| formula | case | theory | remark | Cl-Ge ICOHP (avg.), added Cl attached to 1 Ge [eV] | ICOBI bond index of the Cl–Ge bonds, averaged over added Cl with Ge coordination number 1 |
|---|---|---|---|---|---|
| initially bare Ge(100), with buckled dimers (p(2×2)), after adsorbing 0.8 HCl per nm² | 1.28 nm² cell | r²SCAN+rVV10 | from a provisional projection | -6.03 | 0.85 |